TlCe(CO3)2 (space group C2/c) was studied in r²SCAN+U, where its occupation n_4f per Ce atom equals 1.2, its barycentre of the filled part of the Ce 4f band referenced to the valence band edge Ev equals -0.24 eV, its occupation n_2p per C atom equals 1.4, its barycentre of the filled part of the C 2p band referenced to the valence band edge Ev equals -7.97 eV, its occupation n_2p per O atom equals 4.7 and its barycentre of the filled part of the O 2p band referenced to the valence band edge Ev equals -5.08 eV.
NaCm(SeO4)2 (space group P-1, #2) was studied in r²SCAN, where its occupation n_2p per O atom equals 4.8 and its barycentre of the filled part of the O 2p band referenced to the valence band edge Ev equals -2.50 eV.
Within r²SCAN+rVV10, InCrTe4 (space group C2/m, #12) is found to have an occupation n_5s per In atom of 1.2, an occupied In 5s band center relative to the Fermi level of -5.72 eV, an occupation n_5p per In atom of 1.9, an occupation n_3d per Cr atom of 4.9, an occupied Cr 3d band center relative to the Fermi level of -1.97 eV and an occupation n_5s per Te atom of 1.8.
K2NaTlCl6 (space group P21/c, #14) was studied in r²SCAN+rVV10, where its occupation n_3p per K atom equals 6.0, its barycentre of the filled part of the K 3p band referenced to the valence band edge Ev equals -10.85 eV, its occupation n_6s per Tl atom equals 1.0, its barycentre of the filled part of the Tl 6s band referenced to the valence band edge Ev equals -5.37 eV, its occupation n_6p per Tl atom equals 1.3 and its occupation n_3p per Cl atom equals 5.6.
Mn2AgAu8 (space group C2/m, #12) was studied in r²SCAN, where its occupation n_3d per Mn atom equals 5.4, its occupied Mn 3d band center relative to the Fermi level equals -3.62 eV, its occupation n_4d per Ag atom equals 9.9, its occupied Ag 4d band center relative to the Fermi level equals -4.57 eV, its occupation n_5d per Au atom equals 9.7 and its occupied Au 5d band center relative to the Fermi level equals -4.61 eV.
Within r²SCAN+rVV10, Sr4AsI5 (space group C2/m, #12) is found to have an occupation n_4s per As atom of 1.8, a barycentre of the filled part of the As 4s band referenced to the valence band edge Ev of -8.64 eV, an occupation n_4p per As atom of 5.0, a barycentre of the filled part of the As 4p band referenced to the valence band edge Ev of -0.50 eV, an occupation n_5p per I atom of 5.7 and a barycentre of the filled part of the I 5p band referenced to the valence band edge Ev of -2.71 eV.
LaCeNi2Ge4 (space group Amm2, #38) was studied in r²SCAN, where its occupation n_4p per Ge atom equals 2.8 and its occupied Ge 4p band center relative to the Fermi level equals -3.12 eV.
Within r²SCAN, Ca6Zn5In (space group Cmmm, #65) is found to have an occupation n_3d per Zn atom of 10, an occupied Zn 3d band center relative to the Fermi level of -7.17 eV, an occupation n_5s per In atom of 1.7, an occupied In 5s band center relative to the Fermi level of -5.23 eV, an occupation n_5p per In atom of 3.6 and an occupied In 5p band center relative to the Fermi level of -1.32 eV.
Within r²SCAN, FeRu3Si2 (space group P4/mmm, #123) is found to have an occupation n_3d per Fe atom of 6.4, an occupied Fe 3d band center relative to the Fermi level of -3.79 eV, an occupation n_4d per Ru atom of 7.6, an occupied Ru 4d band center relative to the Fermi level of -3.04 eV, an occupation n_3p per Si atom of 2.6 and an occupied Si 3p band center relative to the Fermi level of -5.07 eV.
Within r²SCAN, Au4Ga2Sn (space group R-3m, #166) is found to have an occupation n_5d per Au atom of 9.6, an occupied Au 5d band center relative to the Fermi level of -4.87 eV, an occupation n_4s per Ga atom of 1.4, an occupied Ga 4s band center relative to the Fermi level of -6.26 eV, an occupation n_4p per Ga atom of 2.1 and an occupied Ga 4p band center relative to the Fermi level of -3.90 eV.
La2Pt3Ga6 (space group P-62m) was studied in r²SCAN, where its occupation n_4s per Ga atom equals 1.1, its occupied Ga 4s band center relative to the Fermi level equals -6.36 eV, its occupation n_4p per Ga atom equals 2.0 and its occupied Ga 4p band center relative to the Fermi level equals -3.31 eV.
Within r²SCAN, TmWO4Cl (space group P-1) is found to have an occupation n_5d per Tm atom of 1.1, a barycentre of the filled part of the Tm 5d band referenced to the valence band edge Ev of -3.24 eV, an occupation n_5d per W atom of 3.1, a barycentre of the filled part of the W 5d band referenced to the valence band edge Ev of -4.47 eV, an occupation n_2p per O atom of 4.8 and a barycentre of the filled part of the O 2p band referenced to the valence band edge Ev of -2.93 eV.
Within r²SCAN, Zn2GeO4 (space group R-3, #148) is found to have an occupation n_3d per Zn atom of 9.9, a barycentre of the filled part of the Zn 3d band referenced to the valence band edge Ev of -3.89 eV, an occupation n_4s per Ge atom of 0.5, a barycentre of the filled part of the Ge 4s band referenced to the valence band edge Ev of -7.31 eV, an occupation n_4p per Ge atom of 1.0 and a barycentre of the filled part of the Ge 4p band referenced to the valence band edge Ev of -4.11 eV.
AgPdV2S4 (space group P-3m1) was studied in r²SCAN, where its occupation n_3p per S atom equals 4.5 and its occupied S 3p band center relative to the Fermi level equals -4.22 eV.
SrAgBi (space group P63/mmc, #194) was studied in r²SCAN+rVV10, where its occupation n_4d per Ag atom equals 9.9, its occupied Ag 4d band center relative to the Fermi level equals -5.44 eV, its occupation n_6s per Bi atom equals 1.8, its occupied Bi 6s band center relative to the Fermi level equals -11.43 eV, its occupation n_6p per Bi atom equals 4.6 and its occupied Bi 6p band center relative to the Fermi level equals -2.61 eV.
Within r²SCAN+U, BiMnSnO6 (space group Pc, #7) is found to have an occupation n_6s per Bi atom of 1.0, an occupied Bi 6s band center relative to the Fermi level of -10.22 eV, an occupation n_6p per Bi atom of 1.1, an occupied Bi 6p band center relative to the Fermi level of -5.35 eV, an occupation n_3d per Mn atom of 4.8 and an occupied Mn 3d band center relative to the Fermi level of -4.08 eV.
Within r²SCAN, Fe3Pt12Al (space group P4/mmm) is found to have an occupation n_3d per Fe atom of 6.3, an occupied Fe 3d band center relative to the Fermi level of -4.22 eV, an occupation n_5d per Pt atom of 9.0, an occupied Pt 5d band center relative to the Fermi level of -3.67 eV, an occupation n_3p per Al atom of 2.1 and an occupied Al 3p band center relative to the Fermi level of -5.09 eV.
Ti6Pd5Sn (space group Cmmm, #65) was studied in r²SCAN, where its occupation n_3d per Ti atom equals 2.9, its occupied Ti 3d band center relative to the Fermi level equals -1.70 eV, its occupation n_4d per Pd atom equals 9.2, its occupied Pd 4d band center relative to the Fermi level equals -3.73 eV, its occupation n_5s per Sn atom equals 1.4 and its occupied Sn 5s band center relative to the Fermi level equals -8.32 eV.
Within r²SCAN+U, Ba2MnNbO6 (space group Pnma, #62) is found to have an occupation n_2p per O atom of 5.1 and a barycentre of the filled part of the O 2p band referenced to the valence band edge Ev of -2.80 eV.
Within r²SCAN, TaFe2Ru (space group P4mm, #99) is found to have an occupation n_5d per Ta atom of 3.9, an occupied Ta 5d band center relative to the Fermi level of -3.22 eV, an occupation n_3d per Fe atom of 6.7, an occupied Fe 3d band center relative to the Fermi level of -2.74 eV, an occupation n_4d per Ru atom of 7.4 and an occupied Ru 4d band center relative to the Fermi level of -3.03 eV.
Within r²SCAN, YMgAgAu (space group F-43m, #216) is found to have an occupation n_4d per Y atom of 2.5, an occupied Y 4d band center relative to the Fermi level of -2.31 eV, an occupation n_4d per Ag atom of 9.8, an occupied Ag 4d band center relative to the Fermi level of -5.24 eV, an occupation n_5d per Au atom of 9.7 and an occupied Au 5d band center relative to the Fermi level of -4.88 eV.
Within r²SCAN+rVV10, C3H10NO3P (space group P21, #4) is found to have an occupation n_2p per C atom of 3.2, a barycentre of the filled part of the C 2p band referenced to the valence band edge Ev of -3.78 eV, an occupation n_1s per H atom of 0.6, a barycentre of the filled part of the H 1s band referenced to the valence band edge Ev of -5.02 eV, an occupation n_3p per P atom of 1.4 and a barycentre of the filled part of the P 3p band referenced to the valence band edge Ev of -4.87 eV.
Within r²SCAN, Y3NbPt12 (space group P4/mmm) is found to have an occupation n_4d per Y atom of 2.2, an occupied Y 4d band center relative to the Fermi level of -3.43 eV, an occupation n_4d per Nb atom of 4.0, an occupied Nb 4d band center relative to the Fermi level of -3.91 eV, an occupation n_5d per Pt atom of 9.0 and an occupied Pt 5d band center relative to the Fermi level of -3.27 eV.
Within r²SCAN, Sc2ZrPd4Ge4 (space group Immm, #71) is found to have an occupation n_4s per Ge atom of 1.4, an occupied Ge 4s band center relative to the Fermi level of -9.25 eV, an occupation n_4p per Ge atom of 3.1 and an occupied Ge 4p band center relative to the Fermi level of -3.35 eV.
ScPtIn2 (space group Cmcm, #63) was studied in r²SCAN, where its occupation n_3d per Sc atom equals 1.7, its occupied Sc 3d band center relative to the Fermi level equals -1.93 eV, its occupation n_5d per Pt atom equals 9.0, its occupied Pt 5d band center relative to the Fermi level equals -3.67 eV, its occupation n_5s per In atom equals 1.1 and its occupied In 5s band center relative to the Fermi level equals -6.30 eV.
Within r²SCAN, ScMn6Sn4Ge2 (space group Amm2, #38) is found to have an occupation n_3d per Sc atom of 2.0, an occupied Sc 3d band center relative to the Fermi level of -1.88 eV, an occupation n_3d per Mn atom of 5.7, an occupied Mn 3d band center relative to the Fermi level of -2.81 eV, an occupation n_5s per Sn atom of 1.5 and an occupied Sn 5s band center relative to the Fermi level of -7.94 eV.
FeNiPd14 (space group Amm2, #38) was studied in r²SCAN, where its occupation n_3d per Fe atom equals 6.3, its occupied Fe 3d band center relative to the Fermi level equals -4.05 eV, its occupation n_3d per Ni atom equals 8.6, its occupied Ni 3d band center relative to the Fermi level equals -2.31 eV, its occupation n_4d per Pd atom equals 9.3 and its occupied Pd 4d band center relative to the Fermi level equals -2.66 eV.
CsIr2Sb2 (space group I4/mmm) was studied in r²SCAN+rVV10, where its occupation n_5p per Cs atom equals 5.9, its occupied Cs 5p band center relative to the Fermi level equals -10.15 eV, its occupation n_5d per Ir atom equals 8.2, its occupied Ir 5d band center relative to the Fermi level equals -3.17 eV, its occupation n_5s per Sb atom equals 1.7 and its occupied Sb 5s band center relative to the Fermi level equals -10.15 eV.
Within r²SCAN, Hf4FeGa3 (space group Pmm2, #25) is found to have an occupation n_4p per Ga atom of 2.5 and an occupied Ga 4p band center relative to the Fermi level of -2.73 eV.
Within r²SCAN+rVV10, Rb2Mg2BiAs (space group P4mm, #99) is found to have an occupation n_4s per As atom of 1.8, a barycentre of the filled part of the As 4s band referenced to the valence band edge Ev of -9.77 eV, an occupation n_4p per As atom of 4.9 and a barycentre of the filled part of the As 4p band referenced to the valence band edge Ev of -1.70 eV.
Within r²SCAN, LaNi5Si2 (space group Immm, #71) is found to have an occupation n_5d per La atom of 2.4, an occupied La 5d band center relative to the Fermi level of -2.82 eV, an occupation n_4f per La atom of 0.2, an occupied La 4f band center relative to the Fermi level of -2.06 eV, an occupation n_3d per Ni atom of 8.9 and an occupied Ni 3d band center relative to the Fermi level of -2.18 eV.
Within r²SCAN+U, Sm2Cu(SO4)2(TeO3)2 (space group P-1) is found to have an occupation n_5p per Te atom of 1.9, a barycentre of the filled part of the Te 5p band referenced to the valence band edge Ev of -3.92 eV, an occupation n_3p per S atom of 1.2, a barycentre of the filled part of the S 3p band referenced to the valence band edge Ev of -6.47 eV, an occupation n_2p per O atom of 4.9 and a barycentre of the filled part of the O 2p band referenced to the valence band edge Ev of -2.82 eV.